First-principles data

* adsorbate-free Mo(110), band of the antisymmetric deformation of CH3 bonded to N (the lower in wavenumber of 2 such; 2 modes per cell) at the reacting site before the step NMe2* → NMe* + CH3* (earlier: NMe2 is adsorbed alone), simulation cell of 1.1 nm²: rev-vdW-DF2 (remark: not checked against measurements) infrared intensity per cell for polarization perpendicular to the surface 0.0 km/mol
* hydroxyl-terminated α-Al2O3(0001) (15.3 μ-OH/nm²), band of the symmetric Ru-C stretch of CH bonded to two C and Ru (one mode per cell) at the reacting site after the step O-H* + Ru(EtCp)2 → O-Ru(EtCp)* + EtCpH, simulation cell of 1.4 nm²: r²SCAN+rVV10 (remark: not checked against measurements; the product may have lower forms; less sure, as it couples to atoms that were held) infrared intensity per cell for polarization perpendicular to the surface 2.2 km/mol
* a-InGaZnO4 (6.9 OH/nm²), band of the bend of OH bonded to Al and In (the higher in wavenumber of 2 such; one mode per cell) at the reacting site after the step O-H* + AlMe3 → O-AlMe2* + CH4, simulation cell of 1.2 nm²: rev-vdW-DF2 (remark: not checked against measurements; one small patch, and a learned potential made the glass; the product may have lower forms) infrared intensity per cell for polarization perpendicular to the surface 59 km/mol
* α-cristobalite SiO2(101) with 4.9 single silanols per nm², band of the Si-O stretch of OH bonded to Si (mixed with the motion of the slab's own bonds; bend of OH bonded to Si; 2 modes per cell) at the reacting site before the step O-SiMe3* + ZnEt2 → O-ZnEt* + SiMe3Et (earlier: SiMe3(NMe2) binds at O-H and loses NMe2 as HNMe2), 1.6 nm² cell: r²SCAN+rVV10 (remark: not checked against measurements) infrared intensity per cell for polarization perpendicular to the surface 7.7 km/mol
* β-Si3N4(0001) with NH2 and NH coverages of 6.0 and 6.0 nm⁻², band of the N-H stretch of NH bonded to Hf and Si (one mode per cell) at the reacting site after the step N-H* + N-Hf(NH2)3* → (N)2Hf(NH2)2* + NH3 (earlier: HfCl4 binds at N-H and loses Cl as HCl, then NH3 replaces the grafted group's Cl with NH2, releasing HCl (three times)), simulation cell of 1.5 nm²: rev-vdW-DF2 (remark: not checked against measurements; the product may have lower forms) infrared intensity per cell for polarization perpendicular to the surface 0.0 km/mol
* hydroxylated hexagonal La2O3(0001), with 10.0 OH per nm², band of the Hf-O stretch of OH bonded to Hf and La (one mode per cell) at the reacting site after the step O-HfCl3* + H2O → O-HfCl2(OH)* + HCl (earlier: HfCl4 binds at O-H and loses Cl as HCl), 1.2 nm² cell: r²SCAN+rVV10 (remark: not checked against measurements; one of several forms of this termination; the product may have lower forms; less sure, as it couples to atoms that were held) infrared intensity per cell for polarization perpendicular to the surface 8.7 km/mol
* Si(100)-(2×1), with one NH2 and one H on each dimer, and every NH2 on the same side of the row, band of the scissor of CH2 bonded to C and N (mixed with the antisymmetric deformation of CH3 bonded to C; 2 modes per cell) at the reacting site after the step N-H* + Hf(NEtMe)4 → N-Hf(NEtMe)3* + HNEtMe, 1.2 nm² cell: rev-vdW-DF2 (remark: not checked against measurements; the product may have lower forms) infrared intensity per cell for polarization perpendicular to the surface 2.9 km/mol
* amine-functionalized monoclinic HfO2(001) (3.8 bridging NH2 per nm², 3.8 bridging OH per nm²), band of the Hf-N stretch of NH2 bonded to two Hf (one mode per cell) at the reacting site after the step N-H* + MoO2Cl2 → N-MoO2Cl* + HCl, simulation cell of 1.1 nm²: DFT-PBEsol (remark: not checked against measurements; the product may have lower forms; less sure, as it couples to atoms that were held; rough, from few k-points) infrared band strength per cell, summed over the two in-plane axes 72 km/mol
* bare Ru(0001), band of the antisymmetric C-H stretch of CH3 bonded to N (2 modes per cell) at the reacting site after the step NMe2* → NMe* + CH3* (earlier: NMe2 is adsorbed alone), 1.0 nm² cell: r²SCAN+rVV10 (remark: not checked against measurements; the product may have lower forms) infrared intensity per cell for polarization perpendicular to the surface 0.0 km/mol
* adsorbate-free W(110), band of the C-O stretch of O bonded to C and W (one mode per cell) at the reacting site after the step Mo(CO)6 → Mo(CO)5* + CO*, simulation cell of 1.1 nm²: DFT-PBEsol (remark: not checked against measurements; the product may have lower forms) infrared intensity per cell for polarization perpendicular to the surface 4.1 km/mol
* adsorbate-free Ir(111), band of the umbrella of CH3 bonded to Ir (one mode per cell) at the reacting site before the step Me* + H* → CH4 (earlier: CH4 dissociates at a bond to H), simulation cell of 1.0 nm²: DFT-PBEsol (remark: not checked against measurements) infrared intensity per cell for polarization perpendicular to the surface 0.9 km/mol
* bare Rh(111), band of the antisymmetric deformation of CH3 bonded to two Rh (mixed with the umbrella of CH3 bonded to two Rh; the higher in wavenumber of 2 such; one mode per cell) at the reacting site after the step AlMe3 → AlMe2* + Me*, 1.0 nm² cell: DFT-PBEsol (remark: not checked against measurements; the product may have lower forms) infrared intensity per cell for polarization perpendicular to the surface 0.8 km/mol